Formula  Space group  Case  measured  Method  Remark  ΔEf [eV atom⁻¹]
anatase hafnium oxide  -  -  HfO2 (monoclinic, P21/c): formation enthalpy -1140 kJ/mol (298 K)  RPBE  doubtful: it includes the strain energy of another functional's geometry  -3.30
TaGe2Sb  R3m, #160  -  -  revTPSS  -  0.15
MnFePt2Ni4  Pmmm, #47  -  -  PET-OMat-S (machine-learned potential)  -  -0.21
2H-copper aluminum oxide  P6_3/mmc, #194  -  -  DFT-PBE  -  -2.08
Nb2WTiO8  Pm  -  -  DFT (LDA)  doubtful: it includes the strain energy of another functional's geometry  -2.84
Ti2P2As3I3  Cm, #8  -  -  rVV10  doubtful: it includes the strain energy of another functional's geometry  -0.36
FePt2Pd  Pmmm, #47  -  -  PET-OMat-S (machine-learned potential)  -  -0.17
AuGaSeTe  P4/mmm, #123  -  -  DFT-PBEsol  -  -0.10
WTaAl6  C2/m, #12  -  -  DFT-PBE  -  -0.22
GaAlNP  Pmm2, #25  -  -  DFT-PBEsol  -  -0.52
HfNbRe2  C2/m  -  -  DFT-PBE  doubtful: it includes the strain energy of another functional's geometry  -0.11
BaAl2  P4/nmm, #129  -  -  DFT-r2SCAN  -  -0.29
YGaN2  P4/mmm  -  -  AM05  -  -0.66
AlGaN2  Pmma, #51  -  -  MACE-MPA-0 (machine-learned potential)  doubtful: it includes the strain energy of another functional's geometry  -0.51
HfMoAs4  Cm  -  -  DFT-PBEsol  -  -0.52
MnZnSe2  C2/m, #12  -  -  PET-OMat-S (machine-learned potential)  -  -0.40
Ti5SSe5Te4  P3m1, #156  -  -  PBE+D3(BJ)  -  -0.99
VRe3P4  Pmm2, #25  -  -  DFT (LDA)  doubtful: it includes the strain energy of another functional's geometry  -0.44
YScGaN3  Pmmm, #47  -  -  DFT-PBE  -  -1.09
Ti2ZrNbSi4  Pm  -  -  PET-OMat-S (machine-learned potential)  -  -0.76
BiIr2NbS8  Pmn2_1, #31  -  -  r2SCAN+D3(BJ)  -  -0.66
Nb2CP MAX phase  -  -  -  DFT-PBEsol  -  -0.90
Mg4HfZrO8  C2/m, #12  -  -  rVV10  doubtful: it includes the strain energy of another functional's geometry  -3.17
AuCu5Sn4Bi2  Cm, #8  -  -  DFT (LDA)  doubtful: it includes the strain energy of another functional's geometry  -0.02
Zn2CdTe3  Cmc2_1, #36  -  -  DFT-r2SCAN  -  -0.56
SiC7  P-43m, #215  -  -  DFT (LDA)  doubtful: it includes the strain energy of another functional's geometry  0.42
NaLiAs2F12  R-3m, #166  -  -  DFT-PBE  -  -2.36
CdSc2S4  I-4, #82  -  -  DFT (LDA)  -  -1.39
CaMg2Br6  -  sheet  -  PW91  doubtful: it includes the strain energy of another functional's geometry  -1.82
NdCo2Si3  I4/mmm, #139  -  -  DFT-PBE  -  -0.57
titanium orthosilicate  P-42_1m, #113  -  -  DFT-r2SCAN  doubtful: it includes the strain energy of another functional's geometry  -3.04
HfTi7N8  P2/m, #10  -  -  PET-OMAD-S (machine-learned potential)  -  -1.95